Simulation summary

Q: What does Boltzmann equation in PET-OMat, on a structure that the potential relaxed and DFT didn't give for orthorhombic DyCuS₂ [Pnma, #62] (temperature: 300)?
A: The off-diagonal fraction κOD/κL at 300 K (phonon Boltzmann transport, MLFF) is 15.00 %, the four-phonon scattering rate normalized to the total rate for heat-carrying phonons at 300 K (BTE with MLP force constants) is 20.0 %, the Λ at κ_cum/κL = 0.5 (MLP-based phonon BTE, 300 K) is 16.7 nm, the κ_lat (a axis, 300 K, MLIP-BTE) is 1.09 W/m-K, the bb component of the lattice thermal conductivity tensor at 300 K (BTE with MLIP force constants) is 1.71 W/m-K and the κL,c(300 K) from MLIP + phonon BTE is 1.26 W/m-K.

Task: estimate the Boltzmann equation in PET-MAD, on a structure that the potential relaxed and DFT didn't result for orthorhombic BaPdTe₂ [Cmcm, #63] (temperature: 300).
Answer: off-diagonal fraction κOD/κL at 300 K (phonon Boltzmann transport, MLFF) 11.00 %, four-phonon scattering rate normalized to the total rate for heat-carrying phonons at 300 K (BTE with MLP force constants) 11.0 %, Λ at κ_cum/κL = 0.5 (MLP-based phonon BTE, 300 K) 7.3 nm, κ_lat (a axis, 300 K, MLIP-BTE) 0.59 W/m-K, bb component of the lattice thermal conductivity tensor at 300 K (BTE with MLIP force constants) 0.74 W/m-K and κL,c(300 K) from MLIP + phonon BTE 0.80 W/m-K

Q: What does Boltzmann equation in PET-MAD, on a structure that the potential relaxed and DFT didn't give for monoclinic LaHfZr₄GeNbO₁₆ [P2₁, #4] (temperature: 300)?
A: The off-diagonal fraction κOD/κL at 300 K (phonon Boltzmann transport, MLFF) is 49.89 %, the four-phonon scattering rate normalized to the total rate for heat-carrying phonons at 300 K (BTE with MLP force constants) is 5.3 %, the Λ at κ_cum/κL = 0.5 (MLP-based phonon BTE, 300 K) is 3.7 nm, the κ_lat (a axis, 300 K, MLIP-BTE) is 1.79 W/m-K, the bb component of the lattice thermal conductivity tensor at 300 K (BTE with MLIP force constants) is 1.50 W/m-K and the κL,c(300 K) from MLIP + phonon BTE is 1.39 W/m-K.

Task: estimate the Boltzmann equation in PET-OMat, on a structure that the potential relaxed and DFT didn't result for HoCuO2 [P63/mmc] (temperature: 300).
Answer: off-diagonal fraction κOD/κL at 300 K (phonon Boltzmann transport, MLFF) 0.66 %, four-phonon scattering rate normalized to the total rate for heat-carrying phonons at 300 K (BTE with MLP force constants) 11.8 %, Λ at κ_cum/κL = 0.5 (MLP-based phonon BTE, 300 K) 159.6 nm, κ_lat (a axis, 300 K, MLIP-BTE) 16.14 W/m-K, bb component of the lattice thermal conductivity tensor at 300 K (BTE with MLIP force constants) 16.14 W/m-K and κL,c(300 K) from MLIP + phonon BTE 21.51 W/m-K

Q: What does Boltzmann equation in PET-MAD, on a structure that the potential relaxed and DFT didn't give for RbK2InAs2 [Ibam] (temperature: 300)?
A: The off-diagonal fraction κOD/κL at 300 K (phonon Boltzmann transport, MLFF) is 29.00 %, the four-phonon scattering rate normalized to the total rate for heat-carrying phonons at 300 K (BTE with MLP force constants) is 22.0 %, the Λ at κ_cum/κL = 0.5 (MLP-based phonon BTE, 300 K) is 3.3 nm, the κ_lat (a axis, 300 K, MLIP-BTE) is 0.57 W/m-K, the bb component of the lattice thermal conductivity tensor at 300 K (BTE with MLIP force constants) is 0.40 W/m-K and the κL,c(300 K) from MLIP + phonon BTE is 0.59 W/m-K.

Q: What does Boltzmann equation in PET-MAD, on a structure that the potential relaxed and DFT didn't give for Al3AsSe2S [Cm] (temperature: 300)?
A: The off-diagonal fraction κOD/κL at 300 K (phonon Boltzmann transport, MLFF) is 0.46 %, the four-phonon scattering rate normalized to the total rate for heat-carrying phonons at 300 K (BTE with MLP force constants) is 9.3 %, the Λ at κ_cum/κL = 0.5 (MLP-based phonon BTE, 300 K) is 113.4 nm, the κ_lat (a axis, 300 K, MLIP-BTE) is 13.60 W/m-K, the bb component of the lattice thermal conductivity tensor at 300 K (BTE with MLIP force constants) is 20.11 W/m-K and the κL,c(300 K) from MLIP + phonon BTE is 10.65 W/m-K.

Q: What does Boltzmann equation in PET-MAD, on a structure that the potential relaxed and DFT didn't give for GeTeS [I41/acd] (temperature: 300)?
A: The off-diagonal fraction κOD/κL at 300 K (phonon Boltzmann transport, MLFF) is 25.61 %, the four-phonon scattering rate normalized to the total rate for heat-carrying phonons at 300 K (BTE with MLP force constants) is 15.5 %, the Λ at κ_cum/κL = 0.5 (MLP-based phonon BTE, 300 K) is 6.6 nm, the κ_lat (a axis, 300 K, MLIP-BTE) is 0.43 W/m-K, the bb component of the lattice thermal conductivity tensor at 300 K (BTE with MLIP force constants) is 0.43 W/m-K and the κL,c(300 K) from MLIP + phonon BTE is 0.49 W/m-K.

Q: What does Boltzmann equation in PET-MAD, on a structure that the potential relaxed and DFT didn't give for orthorhombic Rb₂TlCuGeTe₄ [P2₁2₁2₁, #19] (temperature: 300)?
A: The off-diagonal fraction κOD/κL at 300 K (phonon Boltzmann transport, MLFF) is 52.38 %, the four-phonon scattering rate normalized to the total rate for heat-carrying phonons at 300 K (BTE with MLP force constants) is 11.0 %, the Λ at κ_cum/κL = 0.5 (MLP-based phonon BTE, 300 K) is 7.7 nm, the κ_lat (a axis, 300 K, MLIP-BTE) is 0.19 W/m-K, the bb component of the lattice thermal conductivity tensor at 300 K (BTE with MLIP force constants) is 0.23 W/m-K and the κL,c(300 K) from MLIP + phonon BTE is 0.23 W/m-K.

Task: estimate the Boltzmann equation in PET-MAD, on a structure that the potential relaxed and DFT didn't result for rhombohedral GaAl₂Ge₄P₃ [R3m, #160] (temperature: 300).
Answer: off-diagonal fraction κOD/κL at 300 K (phonon Boltzmann transport, MLFF) 0.55 %, four-phonon scattering rate normalized to the total rate for heat-carrying phonons at 300 K (BTE with MLP force constants) 8.9 %, Λ at κ_cum/κL = 0.5 (MLP-based phonon BTE, 300 K) 132.2 nm, κ_lat (a axis, 300 K, MLIP-BTE) 34.85 W/m-K, bb component of the lattice thermal conductivity tensor at 300 K (BTE with MLIP force constants) 34.85 W/m-K and κL,c(300 K) from MLIP + phonon BTE 16.20 W/m-K

Task: estimate the Boltzmann equation in PET-OMat, on a structure that the potential relaxed and DFT didn't result for orthorhombic Gd₂PdO₄ [Cmce, #64] (temperature: 300).
Answer: off-diagonal fraction κOD/κL at 300 K (phonon Boltzmann transport, MLFF) 3.53 %, four-phonon scattering rate normalized to the total rate for heat-carrying phonons at 300 K (BTE with MLP force constants) 4.3 %, Λ at κ_cum/κL = 0.5 (MLP-based phonon BTE, 300 K) 35.3 nm, κ_lat (a axis, 300 K, MLIP-BTE) 5.60 W/m-K, bb component of the lattice thermal conductivity tensor at 300 K (BTE with MLIP force constants) 10.64 W/m-K and κL,c(300 K) from MLIP + phonon BTE 11.56 W/m-K

In the lab, AlF3 (phase not stated) shows a thermal conductivity of 0.31 W/(m K) (cross-plane, 0.194-0.544 um film on sapphire).
Q: What does Boltzmann equation in PET-MAD, on a structure that the potential relaxed and DFT didn't give for rhombohedral aluminum fluoride (temperature: 300)?
A: The off-diagonal fraction κOD/κL at 300 K (phonon Boltzmann transport, MLFF) is 2.87 %, the four-phonon scattering rate normalized to the total rate for heat-carrying phonons at 300 K (BTE with MLP force constants) is 6.7 %, the Λ at κ_cum/κL = 0.5 (MLP-based phonon BTE, 300 K) is 12.2 nm, the κ_lat (a axis, 300 K, MLIP-BTE) is 17.34 W/m-K, the bb component of the lattice thermal conductivity tensor at 300 K (BTE with MLIP force constants) is 17.34 W/m-K and the κL,c(300 K) from MLIP + phonon BTE is 24.75 W/m-K.

Q: What does Boltzmann equation in PET-MAD, on a structure that the potential relaxed and DFT didn't give for KAuAl2Te4 [C2/c] (temperature: 300)?
A: The off-diagonal fraction κOD/κL at 300 K (phonon Boltzmann transport, MLFF) is 42.41 %, the four-phonon scattering rate normalized to the total rate for heat-carrying phonons at 300 K (BTE with MLP force constants) is 13.5 %, the Λ at κ_cum/κL = 0.5 (MLP-based phonon BTE, 300 K) is 20.9 nm, the κ_lat (a axis, 300 K, MLIP-BTE) is 0.30 W/m-K, the bb component of the lattice thermal conductivity tensor at 300 K (BTE with MLIP force constants) is 0.28 W/m-K and the κL,c(300 K) from MLIP + phonon BTE is 0.24 W/m-K.

Task: estimate the Boltzmann equation in PET-MAD, on a structure that the potential relaxed and DFT didn't result for orthorhombic BeSiP₂ [Pmc2₁, #26] (temperature: 300).
Answer: off-diagonal fraction κOD/κL at 300 K (phonon Boltzmann transport, MLFF) 0.04 %, four-phonon scattering rate normalized to the total rate for heat-carrying phonons at 300 K (BTE with MLP force constants) 5.2 %, Λ at κ_cum/κL = 0.5 (MLP-based phonon BTE, 300 K) 307.0 nm, κ_lat (a axis, 300 K, MLIP-BTE) 136.91 W/m-K, bb component of the lattice thermal conductivity tensor at 300 K (BTE with MLIP force constants) 98.19 W/m-K and κL,c(300 K) from MLIP + phonon BTE 96.72 W/m-K

Task: estimate the Boltzmann equation in PET-MAD, on a structure that the potential relaxed and DFT didn't result for rhombohedral Be₄AlAsPo₄ [R3m, #160] (temperature: 300).
Answer: off-diagonal fraction κOD/κL at 300 K (phonon Boltzmann transport, MLFF) 0.00 %, four-phonon scattering rate normalized to the total rate for heat-carrying phonons at 300 K (BTE with MLP force constants) 13.0 %, Λ at κ_cum/κL = 0.5 (MLP-based phonon BTE, 300 K) 140.6 nm, κ_lat (a axis, 300 K, MLIP-BTE) 41.26 W/m-K, bb component of the lattice thermal conductivity tensor at 300 K (BTE with MLIP force constants) 41.26 W/m-K and κL,c(300 K) from MLIP + phonon BTE 20.13 W/m-K

Task: estimate the Boltzmann equation in PET-MAD, on a structure that the potential relaxed and DFT didn't result for trigonal CaTiCl₆ [P321, #150] (temperature: 300).
Answer: off-diagonal fraction κOD/κL at 300 K (phonon Boltzmann transport, MLFF) 42.56 %, four-phonon scattering rate normalized to the total rate for heat-carrying phonons at 300 K (BTE with MLP force constants) 17.2 %, Λ at κ_cum/κL = 0.5 (MLP-based phonon BTE, 300 K) 11.6 nm, κ_lat (a axis, 300 K, MLIP-BTE) 0.75 W/m-K, bb component of the lattice thermal conductivity tensor at 300 K (BTE with MLIP force constants) 0.75 W/m-K and κL,c(300 K) from MLIP + phonon BTE 0.98 W/m-K

Task: estimate the Boltzmann equation in PET-MAD, on a structure that the potential relaxed and DFT didn't result for orthorhombic Be₂CdPo₃ [Fdd2, #43] (temperature: 300).
Answer: off-diagonal fraction κOD/κL at 300 K (phonon Boltzmann transport, MLFF) 3.31 %, four-phonon scattering rate normalized to the total rate for heat-carrying phonons at 300 K (BTE with MLP force constants) 10.0 %, Λ at κ_cum/κL = 0.5 (MLP-based phonon BTE, 300 K) 220.1 nm, κ_lat (a axis, 300 K, MLIP-BTE) 4.90 W/m-K, bb component of the lattice thermal conductivity tensor at 300 K (BTE with MLIP force constants) 3.99 W/m-K and κL,c(300 K) from MLIP + phonon BTE 4.55 W/m-K

Q: What does Boltzmann equation in PET-MAD, on a structure that the potential relaxed and DFT didn't give for hexagonal Sr₃Nb₃Mo₄S₁₄F₃ [P6̄, #174] (temperature: 300)?
A: The off-diagonal fraction κOD/κL at 300 K (phonon Boltzmann transport, MLFF) is 9.35 %, the four-phonon scattering rate normalized to the total rate for heat-carrying phonons at 300 K (BTE with MLP force constants) is 18.2 %, the Λ at κ_cum/κL = 0.5 (MLP-based phonon BTE, 300 K) is 16.3 nm, the κ_lat (a axis, 300 K, MLIP-BTE) is 4.02 W/m-K, the bb component of the lattice thermal conductivity tensor at 300 K (BTE with MLIP force constants) is 4.02 W/m-K and the κL,c(300 K) from MLIP + phonon BTE is 0.46 W/m-K.

Q: What does Boltzmann equation in PET-MAD, on a structure that the potential relaxed and DFT didn't give for rhombohedral Cu₄TiSe₄ [R3m, #160] (temperature: 300)?
A: The off-diagonal fraction κOD/κL at 300 K (phonon Boltzmann transport, MLFF) is 8.04 %, the four-phonon scattering rate normalized to the total rate for heat-carrying phonons at 300 K (BTE with MLP force constants) is 14.6 %, the Λ at κ_cum/κL = 0.5 (MLP-based phonon BTE, 300 K) is 46.2 nm, the κ_lat (a axis, 300 K, MLIP-BTE) is 1.64 W/m-K, the bb component of the lattice thermal conductivity tensor at 300 K (BTE with MLIP force constants) is 1.64 W/m-K and the κL,c(300 K) from MLIP + phonon BTE is 1.19 W/m-K.

Task: estimate the Boltzmann equation in PET-MAD, on a structure that the potential relaxed and DFT didn't result for rhombohedral MgTiB₂O₆ [R3̄, #148] (temperature: 300).
Answer: off-diagonal fraction κOD/κL at 300 K (phonon Boltzmann transport, MLFF) 3.89 %, four-phonon scattering rate normalized to the total rate for heat-carrying phonons at 300 K (BTE with MLP force constants) 5.6 %, Λ at κ_cum/κL = 0.5 (MLP-based phonon BTE, 300 K) 20.0 nm, κ_lat (a axis, 300 K, MLIP-BTE) 12.21 W/m-K, bb component of the lattice thermal conductivity tensor at 300 K (BTE with MLIP force constants) 12.21 W/m-K and κL,c(300 K) from MLIP + phonon BTE 8.42 W/m-K

Task: estimate the Boltzmann equation in PET-MAD, on a structure that the potential relaxed and DFT didn't result for tetragonal Cu₂GeO₄ [I4₁/amd, #141] (temperature: 300).
Answer: off-diagonal fraction κOD/κL at 300 K (phonon Boltzmann transport, MLFF) 3.63 %, four-phonon scattering rate normalized to the total rate for heat-carrying phonons at 300 K (BTE with MLP force constants) 7.8 %, Λ at κ_cum/κL = 0.5 (MLP-based phonon BTE, 300 K) 43.7 nm, κ_lat (a axis, 300 K, MLIP-BTE) 18.42 W/m-K, bb component of the lattice thermal conductivity tensor at 300 K (BTE with MLIP force constants) 18.42 W/m-K and κL,c(300 K) from MLIP + phonon BTE 4.38 W/m-K

Task: estimate the Boltzmann equation in PET-MAD, on a structure that the potential relaxed and DFT didn't result for monoclinic ZnAl₄S₇ [C2, #5] (temperature: 300).
Answer: off-diagonal fraction κOD/κL at 300 K (phonon Boltzmann transport, MLFF) 1.14 %, four-phonon scattering rate normalized to the total rate for heat-carrying phonons at 300 K (BTE with MLP force constants) 5.0 %, Λ at κ_cum/κL = 0.5 (MLP-based phonon BTE, 300 K) 135.3 nm, κ_lat (a axis, 300 K, MLIP-BTE) 11.84 W/m-K, bb component of the lattice thermal conductivity tensor at 300 K (BTE with MLIP force constants) 9.58 W/m-K and κL,c(300 K) from MLIP + phonon BTE 10.60 W/m-K

Q: What does Boltzmann equation in PET-MAD, on a structure that the potential relaxed and DFT didn't give for Ga3AlN4 [I-42m] (temperature: 300)?
A: The off-diagonal fraction κOD/κL at 300 K (phonon Boltzmann transport, MLFF) is 0.12 %, the four-phonon scattering rate normalized to the total rate for heat-carrying phonons at 300 K (BTE with MLP force constants) is 2.7 %, the Λ at κ_cum/κL = 0.5 (MLP-based phonon BTE, 300 K) is 364.9 nm, the κ_lat (a axis, 300 K, MLIP-BTE) is 121.73 W/m-K, the bb component of the lattice thermal conductivity tensor at 300 K (BTE with MLIP force constants) is 121.73 W/m-K and the κL,c(300 K) from MLIP + phonon BTE is 115.68 W/m-K.

Task: estimate the Boltzmann equation in PET-MAD, on a structure that the potential relaxed and DFT didn't result for tetragonal ordered AgIn₀.₅Ga₀.₅Te₂ [I4̄2m, #121] (temperature: 300).
Answer: off-diagonal fraction κOD/κL at 300 K (phonon Boltzmann transport, MLFF) 4.01 %, four-phonon scattering rate normalized to the total rate for heat-carrying phonons at 300 K (BTE with MLP force constants) 21.3 %, Λ at κ_cum/κL = 0.5 (MLP-based phonon BTE, 300 K) 65.0 nm, κ_lat (a axis, 300 K, MLIP-BTE) 2.25 W/m-K, bb component of the lattice thermal conductivity tensor at 300 K (BTE with MLIP force constants) 2.25 W/m-K and κL,c(300 K) from MLIP + phonon BTE 1.96 W/m-K

Task: estimate the Boltzmann equation in PET-MAD, on a structure that the potential relaxed and DFT didn't result for hexagonal LaNb₃S₆ [P6̄2m, #189] (temperature: 300).
Answer: off-diagonal fraction κOD/κL at 300 K (phonon Boltzmann transport, MLFF) 0.99 %, four-phonon scattering rate normalized to the total rate for heat-carrying phonons at 300 K (BTE with MLP force constants) 5.1 %, Λ at κ_cum/κL = 0.5 (MLP-based phonon BTE, 300 K) 47.4 nm, κ_lat (a axis, 300 K, MLIP-BTE) 12.62 W/m-K, bb component of the lattice thermal conductivity tensor at 300 K (BTE with MLIP force constants) 12.62 W/m-K and κL,c(300 K) from MLIP + phonon BTE 5.97 W/m-K

Q: What does Boltzmann equation in PET-MAD, on a structure that the potential relaxed and DFT didn't give for tetragonal magnesium germanium nitride [P4̄m2, #115] (temperature: 300)?
A: The off-diagonal fraction κOD/κL at 300 K (phonon Boltzmann transport, MLFF) is 0.00 %, the four-phonon scattering rate normalized to the total rate for heat-carrying phonons at 300 K (BTE with MLP force constants) is 2.0 %, the Λ at κ_cum/κL = 0.5 (MLP-based phonon BTE, 300 K) is 180.0 nm, the κ_lat (a axis, 300 K, MLIP-BTE) is 113.36 W/m-K, the bb component of the lattice thermal conductivity tensor at 300 K (BTE with MLIP force constants) is 113.36 W/m-K and the κL,c(300 K) from MLIP + phonon BTE is 82.03 W/m-K.

Q: What does Boltzmann equation in PET-OMat, on a structure that the potential relaxed and DFT didn't give for monoclinic ordered K₂.₅Na₀.₅Ni₂O₄ [Cm, #8] (temperature: 300)?
A: The off-diagonal fraction κOD/κL at 300 K (phonon Boltzmann transport, MLFF) is 37.66 %, the four-phonon scattering rate normalized to the total rate for heat-carrying phonons at 300 K (BTE with MLP force constants) is 17.8 %, the Λ at κ_cum/κL = 0.5 (MLP-based phonon BTE, 300 K) is 2.1 nm, the κ_lat (a axis, 300 K, MLIP-BTE) is 0.52 W/m-K, the bb component of the lattice thermal conductivity tensor at 300 K (BTE with MLIP force constants) is 1.11 W/m-K and the κL,c(300 K) from MLIP + phonon BTE is 2.32 W/m-K.

Q: What does Boltzmann equation in PET-MAD, on a structure that the potential relaxed and DFT didn't give for trigonal MgTiAs₂O₆ [P3m1, #156] (temperature: 300)?
A: The off-diagonal fraction κOD/κL at 300 K (phonon Boltzmann transport, MLFF) is 12.00 %, the four-phonon scattering rate normalized to the total rate for heat-carrying phonons at 300 K (BTE with MLP force constants) is 8.0 %, the Λ at κ_cum/κL = 0.5 (MLP-based phonon BTE, 300 K) is 20.1 nm, the κ_lat (a axis, 300 K, MLIP-BTE) is 4.80 W/m-K, the bb component of the lattice thermal conductivity tensor at 300 K (BTE with MLIP force constants) is 4.80 W/m-K and the κL,c(300 K) from MLIP + phonon BTE is 4.37 W/m-K.

Task: estimate the Boltzmann equation in PET-MAD, on a structure that the potential relaxed and DFT didn't result for tetragonal lutetium arsenate [I4₁/amd, #141] (temperature: 300).
Answer: off-diagonal fraction κOD/κL at 300 K (phonon Boltzmann transport, MLFF) 2.92 %, four-phonon scattering rate normalized to the total rate for heat-carrying phonons at 300 K (BTE with MLP force constants) 4.9 %, Λ at κ_cum/κL = 0.5 (MLP-based phonon BTE, 300 K) 47.5 nm, κ_lat (a axis, 300 K, MLIP-BTE) 8.19 W/m-K, bb component of the lattice thermal conductivity tensor at 300 K (BTE with MLIP force constants) 8.19 W/m-K and κL,c(300 K) from MLIP + phonon BTE 12.17 W/m-K

Q: What does Boltzmann equation in PET-MAD, on a structure that the potential relaxed and DFT didn't give for tetragonal Sn₃As₄ [I4̄2m, #121] (temperature: 300)?
A: The off-diagonal fraction κOD/κL at 300 K (phonon Boltzmann transport, MLFF) is 1.00 %, the four-phonon scattering rate normalized to the total rate for heat-carrying phonons at 300 K (BTE with MLP force constants) is 10.0 %, the Λ at κ_cum/κL = 0.5 (MLP-based phonon BTE, 300 K) is 104.5 nm, the κ_lat (a axis, 300 K, MLIP-BTE) is 8.01 W/m-K, the bb component of the lattice thermal conductivity tensor at 300 K (BTE with MLIP force constants) is 8.01 W/m-K and the κL,c(300 K) from MLIP + phonon BTE is 9.64 W/m-K.

Q: What does Boltzmann equation in PET-MAD, on a structure that the potential relaxed and DFT didn't give for hexagonal PbY₃BiSi₃O₁₃ [P6₃, #173] (temperature: 300)?
A: The off-diagonal fraction κOD/κL at 300 K (phonon Boltzmann transport, MLFF) is 54.04 %, the four-phonon scattering rate normalized to the total rate for heat-carrying phonons at 300 K (BTE with MLP force constants) is 12.8 %, the Λ at κ_cum/κL = 0.5 (MLP-based phonon BTE, 300 K) is 2.7 nm, the κ_lat (a axis, 300 K, MLIP-BTE) is 0.89 W/m-K, the bb component of the lattice thermal conductivity tensor at 300 K (BTE with MLIP force constants) is 0.89 W/m-K and the κL,c(300 K) from MLIP + phonon BTE is 1.81 W/m-K.